Computed values

r2SCAN gives Si substituting for Al at the Σ5 (210)[001] symmetric tilt grain boundary in L12 Al3Sc (substituting on the most compressed Al site, one solute atom per 1.12 nm²) (remark: not checked against measurements) an energy change on moving the solute from a substitutional site in bulk Al3Sc to the segregation site of 0.01 eV.